Computed values

OFR2 predicts that W3Ti (Immm, #71) has a N(E) within ~0.2 eV of E_F of 0.737 states/eV per atom and a mean Fermi velocity ⟨v_F⟩ of 4.423 10⁵ m/s. HSE06 hybrid DFT gives SrMg2SbBi (P3m1) (on the lattice of BaMg2SbBi) a calculated minimum direct band gap of 1.262 eV. LDA+SOC gives SnGe5 (Imm2, #44) a N(E) within ~0.2 eV of E_F of 0.044 states/eV per atom. r2SCAN meta-GGA predicts that CaCoF6 (R-3m) has a magnetic moment per atom of 0.6 Bohr magnetons per atom. DFT (PBEsol) gives In5PAs4 (R3m, #160) an average volume per atom of 28 Å3/atom. DFT (PBEsol) predicts that CoMn3B2 (Fmm2, #42) has an average volume per atom of 9 Å3/atom. DFT (PBEsol) predicts that In2Sc2YN5 (R-3m, #166) has a static k value of 45. DFT (PBEsol) predicts that RhZrHf4 (P4/mmm, #123) has an average volume per atom of 20 Å3/atom. HSE06 hybrid DFT gives Sn2Au2Ba (I4/mmm, #139) a formation enthalpy of -0.6 eV/atom. HSE06+D3(BJ) predicts that InHf2N2 (P2/m, #10) has an average volume per atom of 16 Å3/atom. PET-OMAD-S (machine-learned potential) gives Cd4SnSe5 (I-4, #82) (remark: without LO-TO splitting) a maximum zone-center phonon frequency (no LO-TO splitting) of 184 1/cm. DFT-LDA predicts that RuNiBaGe2 (F222, #22) has a N(E) within ~0.4 eV of E_F of 0.413 states/eV per atom. PET-OMat-S (machine-learned potential) predicts that Ga2FeSi (P6_3/mmc, #194) (-1.2% equibiaxial strain in (0001)) (remark: without LO-TO splitting) has a maximum zone-center phonon frequency (no LO-TO splitting) of 388 1/cm. PET-MAD-S 1.6 (machine-learned potential) predicts that spinel Sc2ZnO4 has an average volume per atom of 12 Å3/atom. vdW-DF-cx gives CuAgSb (P4/nmm, #129) a calculated VBM–CBM gap of 0.0 eV. r2SCAN meta-GGA gives Ga3ZnTa2 (R-3m, #166) an average volume per atom of 15 Å3/atom.